With GGA-PBE, we obtain for galena (PbS) (Fm-3m) (+1.5% biaxial strain in the (001) plane) a density of 7.172 g/cm³, a mean distance to the nearest neighbour of 2.988 Å, a shortest distance from S to its first shell of neighbours of 2.988 Å, a longest distance from S to its first shell of neighbours of 3.045 Å and a strain normal to the (001) plane of -0.390 %. In the lab, unstrained PbS (Fm-3m) shows a density of 7.57 g/cm³ (295.55 K, synthetic).
With GFN1-xTB (tight binding), we obtain for GeSi5 (No. 44) (uniaxial strain ε = +3% along [001]) a lowest optical phonon at the zone centre (negative if imaginary) of 101.6 cm⁻¹.